Calculated properties

cubic double perovskite BYNO
functional: RPBE
lowest optical phonon at the zone centre (negative if imaginary): -46.07 cm⁻¹

MoAg (Pmma)
functional: PET-OMAD-S (machine-learned potential)
lowest optical phonon at the zone centre (negative if imaginary): -56.76 cm⁻¹

SC16 copper(I) bromide, pressure: 2 GPa
functional: DFT-PBE
lowest optical phonon at the zone centre (negative if imaginary): 45.39 cm⁻¹

TiTa2Al9 (Fmmm), (001) biaxial strain, ε = +1.5%
functional: EAM (force field)
lowest optical phonon at the zone centre (negative if imaginary): -44.49 cm⁻¹